At the MACE-MPA-0 (machine-learned potential) level, VInO$_{3}$ (No. 161) shows a transverse speed of sound in a polycrystal of 3.193 km/s and an elastic Debye temperature of 470.0 K.
According to GGA-PBEsol, Li$_{2}$CdSiTe$_{3}$Se (No. 8) has a transverse speed of sound in a polycrystal of 1.594 km/s and an elastic Debye temperature of 175.5 K.
According to SevenNet-0 (machine-learned potential), La2MnReIn10 (I4/mmm) has a transverse speed of sound in a polycrystal of 1.568 km/s and an elastic Debye temperature of 179.6 K.
At the EAM (force field) level, MoW$_{4}$Al (No. 12) shows a transverse speed of sound in a polycrystal of 2.753 km/s and an elastic Debye temperature of 361.5 K.
According to r2SCAN meta-GGA, CoPd$_{4}$Ni$_{3}$ (No. 156) has a transverse speed of sound in a polycrystal of 2.438 km/s and an elastic Debye temperature of 347.1 K.
At the GGA-PBEsol level, WRhNi$_{6}$ (No. 139) shows a transverse speed of sound in a polycrystal of 3.064 km/s and an elastic Debye temperature of 453.1 K.
According to GGA-PBEsol, CsRbAgP (No. 40) has a transverse speed of sound in a polycrystal of 1.335 km/s and an elastic Debye temperature of 140.4 K.
According to PET-MAD-S 1.6 (machine-learned potential), La2IrRh2Hg (C2/m) has a transverse speed of sound in a polycrystal of 1.804 km/s and an elastic Debye temperature of 222.1 K.
According to r2SCAN meta-GGA, V$_{3}$MoB$_{4}$ (No. 6) has a transverse speed of sound in a polycrystal of 6.030 km/s and an elastic Debye temperature of 939.7 K.
At the GGA-PBEsol level, Mg$_{4}$Cd$_{4}$S$_{4}$Te$_{3}$Se (No. 139) shows a transverse speed of sound in a polycrystal of 2.537 km/s and an elastic Debye temperature of 299.4 K.
At the MACE-MPA-0 (machine-learned potential) level, ZrScAl6 (Fm-3m) shows a transverse speed of sound in a polycrystal of 4.149 km/s and an elastic Debye temperature of 530.1 K.
At the GGA-PBEsol level, FeRh$_{5}$Pt$_{4}$ (No. 123) (remark: not the ground state) shows a transverse speed of sound in a polycrystal of 2.797 km/s and an elastic Debye temperature of 387.0 K.
According to GGA-PBEsol, RhAsP (No. 14) has a transverse speed of sound in a polycrystal of 3.727 km/s and an elastic Debye temperature of 488.5 K.
According to PET-OMat-S (machine-learned potential), TaMn$_{4}$Cr (No. 38) has a transverse speed of sound in a polycrystal of 3.058 km/s and an elastic Debye temperature of 434.6 K.
According to PET-MAD-S 1.6+D3(BJ) (machine-learned potential), Cs$_{4}$Pb$_{3}$GeSb$_{4}$ (No. 8) has a transverse speed of sound in a polycrystal of 1.481 km/s and an elastic Debye temperature of 142.1 K.
At the GGA-PBEsol level, CoPtNi$_{2}$Al$_{2}$ (No. 99) shows a transverse speed of sound in a polycrystal of 2.679 km/s and an elastic Debye temperature of 391.4 K.